Simulation summary

[SCAN] HfGeO4 (hafnium germanate) (space group Cmmm, orthorhombic), on the lattice of HfSiO4: hole effective mass (harmonic mean over directions) = 1.645 m0
[rev-vdW-DF2] ordered ZrS0.5Se1.5 (space group P-3m1, trigonal), P-3m1 order with 25% unlike pairs (remark: doubtful: the gap is so narrow that the bands may be inverted): hole effective mass (harmonic mean over directions) = 0.255 m0
[PBE] InB2AlN4 (space group P-4m2) (remark: doubtful): hole effective mass (harmonic mean over directions) = 0.657 m0
[optB88-vdW] Ga2GeSiO7 (space group Cm, monoclinic) (remark: doubtful): hole effective mass (harmonic mean over directions) = 2.151 m0
[PBE] Li3TaO4 (lithium orthotantalate) (space group Pmn2_1, orthorhombic) (remark: doubtful): hole effective mass (harmonic mean over directions) = 3.613 m0
[mBJ] Pb7S6Se (space group C2/m, monoclinic) (remark: doubtful): hole effective mass (harmonic mean over directions) = 0.188 m0
[LDA] Ge4SSeTe2 (space group Pm): hole effective mass (harmonic mean over directions) = 0.520 m0
[PBEsol] Hf3GeO8 (space group Pmmm, orthorhombic): hole effective mass (harmonic mean over directions) = 1.978 m0
[PBE] W3MoSe6Te2 (space group Pm), -2.4% biaxial strain in the (001) plane: hole effective mass (harmonic mean over directions) = 0.612 m0
[PBEsol] ordered Mg0.2Zn0.8O (space group Imm2, orthorhombic), +1.2% uniaxial strain along [010] (remark: doubtful): hole effective mass (harmonic mean over directions) = 0.586 m0
[PBEsol] Pb2Bi2O5 (space group P2_1/c, monoclinic): hole effective mass (harmonic mean over directions) = 1.258 m0
[PBEsol+D3(BJ)] ordered Cs0.5Na1.5S (space group C2/m, monoclinic) (remark: doubtful): hole effective mass (harmonic mean over directions) = 3.542 m0
[PBE] MoS2 (molybdenum disulphide), sheet, +1% uniaxial strain along a shortest lattice vector: hole effective mass (harmonic mean over directions) = 2.808 m0, ΔE vs. the undeformed cell = 0.999 meV atom⁻¹, in-plane uniaxial stress (+ tensile, − compressive) = 1.191 N/m
[PBEsol] ordered Sn0.25Ge0.5Si0.25O2 (space group Cmm2, orthorhombic): hole effective mass (harmonic mean over directions) = 1.351 m0
[GFN1-xTB (tight binding)] ordered Ge0.1Si0.9 (space group Cm, monoclinic), +2% uniaxial strain along [010], other dimensions held: hole effective mass (harmonic mean over directions) = 0.311 m0, ΔE vs. the undeformed cell = 3.995 meV atom⁻¹, uniaxial stress (tension positive) = 2.806 GPa
[rev-vdW-DF2] In2Ge4O11 (space group P-1) (remark: doubtful): hole effective mass (harmonic mean over directions) = 6.029 m0
[PBEsol] HgBr2 (mercuric bromide), sheet (remark: doubtful): hole effective mass (harmonic mean over directions) = 1.057 m0
[PBE] GaAl5As6 (space group Pmm2, orthorhombic), +3% biaxial strain in the (001) plane: hole effective mass (harmonic mean over directions) = 0.169 m0, ΔE vs. the undeformed cell = 13.15 meV atom⁻¹, average in-plane stress (tensile positive) = 2.903 GPa
[LDA] YSc2In2N5 (space group R3m, rhombohedral), +0.8% biaxial strain in the (0001) plane: hole effective mass (harmonic mean over directions) = 0.407 m0, ΔE vs. the undeformed cell = 1.943 meV atom⁻¹, average in-plane stress (tensile positive) = 3.415 GPa
[vdW-DF-C09] Al2O3 (aluminum oxide) (space group P3_121, trigonal) (remark: doubtful): hole effective mass (harmonic mean over directions) = 3.464 m0
[GLLB-SC] Cs2KInI6 (space group Fm-3m, cubic) (remark: doubtful): hole effective mass (harmonic mean over directions) = 1.344 m0
[PBE+D4] ordered Ga0.5Al0.5P0.25As0.75 (space group Cm, monoclinic), +2% uniaxial strain along [100]: hole effective mass (harmonic mean over directions) = 0.180 m0
[LDA] ordered Ge2PBr0.5Cl0.5, sheet, +6% uniaxial strain in its plane, at right angles to a shortest lattice vector (remark: doubtful): hole effective mass (harmonic mean over directions) = 0.494 m0
[BLYP] manganese titanate-II, at 8 GPa (remark: doubtful): hole effective mass (harmonic mean over directions) = 4.591 m0